Crystal, Symmetry, Case, Functional, Result
Ti11ThLa24O60, Pm, -, r²SCAN, density 5.57 g/cc; E_hull (compound itself excluded from the hull) 19 meV/atom; E_coh 7.03 eV per atom
BaAu2Zn3, C2/m, interstitial H, r²SCAN, H–host binding energy for a single guest atom 0.14 eV; relaxation volume of one H interstitial 4.6 Å^3; net cell magnetic moment change ΔM for one added H atom 0.00 μ_B
ThOs2SiC, Cmcm, -, r2SCAN+rVV10, magnetic moment per atom 0.00 μB per atom
CuGa2Te4, I-4, -, r²SCAN, calculated bandgap 0.00 eV